Calculated properties

Zn2SnO4 (P4122) with W on 25% of the Sn sites (3.1×10²¹ cm⁻³) (periodic array of neutral dopants, at the undoped r2SCAN lattice, no spin-orbit coupling) was studied in TASK on r2SCAN geometries (remark: not checked against measurements), where its W contribution to the conduction band minimum equals 6.7 % and its E_c(minority spin) − E_c(majority spin) equals 0.073 eV.